formula; symmetry; case; functional; remark; result
monoclinic AuPd2Pt(11-20) surface; C2/m, monoclinic; film thickness 4.2 Å; vdW-DF2; -; work function 5.14 eV
NiAs-type aluminum phosphide(11-20) surface; P6_3/mmc, hexagonal; film thickness 5.4 Å; HSE; doubtful; work function 5.87 eV
Ta6WMo5; Immm; (001) surface, 6.8 Å film; r²SCAN; -; "mean distance to the nearest neighbour 2.752 Å; distance between the film's outermost nuclei 4.508 Å; shortest distance between two atoms 2.741 Å"
rhombohedral lanthanum(III) selenide(0001) surface; R-3c, rhombohedral; film thickness 6.5 Å; GGA-PBEsol; -; ionization potential 4.42 eV
orthorhombic S2Se5Sr8Te; Immm, orthorhombic; -; HSE; -; volume 30.8 Å³ per atom
ilmenite-type zinc metasilicate; R-3, rhombohedral; point defect Au(Zn), on 1 of 8 sublattice sites; r²SCAN; -; "net spin moment of the cell 1 μB; largest spin moment on one atom 0.505 μB"
rhombohedral KScSe2(11-20) surface; R-3m, rhombohedral; film thickness 9.9 Å; HSE; -; "mean distance to the nearest neighbour 2.789 Å; distance between the film's outermost nuclei 8.793 Å; shortest distance between two atoms 2.559 Å"
TaMo5; C2/m; -; PET-MAD-S 1.6 (machine-learned potential); -; "shear modulus (Hill average) 92.61 GPa; Young's modulus (Hill average) 236.4 GPa; Poisson's ratio (Hill average) 0.276; longitudinal speed of sound in a polycrystal 5.129 km/s; transverse speed of sound in a polycrystal 2.852 km/s; elastic Debye temperature 374.8 K"
tetragonal Al4GaN5(100) surface; I-4, tetragonal; film thickness 3.5 Å; HSE; -; "mean distance to the nearest neighbour 1.802 Å; distance between the film's outermost nuclei 2.367 Å; shortest distance between two atoms 1.726 Å"
monoclinic As4Ga4In3P3; Cm, monoclinic; point defect Se(P) (site 2 of 3), on 1 of 9 sublattice sites; r²SCAN; doubtful; substitution energy 0.17 eV
TiPo; P63/mmc; (10-10) surface, 6.5 Å film; HSE; -; calculated band gap 0.00 eV
tetragonal AgBaGeMg2; I4mm, tetragonal; point defect Sn(Ge), on 1 of 5 sublattice sites; DFT-LDA; doubtful: it includes the strain energy of another functional's geometry; substitution energy 0.12 eV
Sr2AgBi; Fm-3m; -; PBEsol+D3(BJ); -; "shear modulus (Hill average) 26.97 GPa; Young's modulus (Hill average) 66.53 GPa; elastic constant C11 72.49 GPa; elastic constant C12 26.13 GPa; elastic constant C44 29.84 GPa; Poisson's ratio (Hill average) 0.233"
monoclinic Ag4Au3(100) surface; C2/m, monoclinic; film thickness 12.3 Å; EAM (force field); -; surface energy 1.16 J/m²
cubic CuRh2Si; Fm-3m, cubic; point defect Ru(Rh), on 1 of 16 sublattice sites; GGA-PBEsol; -; density of states within about 0.4 eV of the Fermi level 0.547 states/eV per atom
trigonal CN4NbW4; P3m1, trigonal; point defect As(N) (site 2 of 4), on 1 of 16 sublattice sites; GGA-PBEsol; -; substitution energy 3.16 eV
tetragonal IrRh8(001) surface; I4/mmm, tetragonal; film thickness 5.7 Å; mTASK; -; density of states within about 0.2 eV of the Fermi level 1.334 states/eV per atom
Pb4S3Se; R-3m; neutral S vacancy (site 2 of 2), 32-atom cell; r2SCAN+rVV10; -; "net spin moment of the cell 0.000 μB; largest spin moment on one atom 0.000 μB"
tetragonal InIrO4; I4_1md, tetragonal; neutral point defect V(In), 24-atom host supercell, chemical potentials taken from the elemental phases; r²SCAN; -; defect formation energy 6.79 eV
rhombohedral FeLa2LiO6; R-3, rhombohedral; point defect Pt(Li), on 1 of 4 sublattice sites; vdW-DF-cx; "not the ground state; doubtful: it includes the strain energy of another functional's geometry"; substitution energy 4.04 eV
orthorhombic CaMg2Rh; Cmcm, orthorhombic; neutral point defect V(Rh), 32-atom host supercell, chemical potentials taken from the elemental phases; GGA-PBEsol; -; defect formation energy 1.25 eV
TaW4Mo; P-3m1; (11-20) surface, 11.2 Å film; WC; -; work function 4.78 eV
K2NaInBr4; P2/m; neutral Na vacancy, 32-atom cell; GGA-PBEsol; -; "net spin moment of the cell 0.991 μB; largest spin moment on one atom 0.087 μB"
CoPdNi; C2/m; (100) surface, 21.3 Å film; GGA-PBEsol; -; net moment 0.96 μB per atom
orthorhombic CN5Nb4Ta2; Pmm2, orthorhombic; point defect W(Ta) (next to 6 N), on 1 of 8 sublattice sites; PET-OMAD-S (machine-learned potential); -; substitution energy 1.63 eV
tetragonal Ba2SrZn; P4mm, tetragonal; -; MACE-MPA-0 (machine-learned potential); -; bulk modulus 14 GPa
PtGaGe; F-43m; (110) surface, 8.4 Å film; r²SCAN; -; "mean distance to the nearest neighbour 2.541 Å; distance between the film's outermost nuclei 6.533 Å; shortest distance between two atoms 2.497 Å"
monoclinic monocalcium aluminate(010) surface; P2_1/m, monoclinic; film thickness 3.8 Å; HSEsol; -; calculated smallest direct gap 5.306 eV
tetragonal P3Pd4Sr2(100) surface; I-4m2, tetragonal; film thickness 4.2 Å; GGA-PBEsol; -; work function 3.83 eV
monoclinic As3K4PSi2; Cm, monoclinic; -; PBEsol+D3(BJ); -; "hole mass (harmonic mean over directions) 0.756 m_e; energy of mixing from K2SiP2 and K2SiAs2 in the Ibam structure 1.014 meV/atom"
CsRb3Zn2Sn2; Pm; Ga substituting for Zn, 1 in 8; MACE-MPA-0 (machine-learned potential); doubtful: it relaxed to a cell whose proportions differ from the given one's by over 8%; substitution energy -0.05 eV
tetragonal Ge2HfNi2; I4/mmm, tetragonal; -; GGA-PBEsol; -; density of states within about 0.4 eV of the Fermi level 0.607 states/eV per atom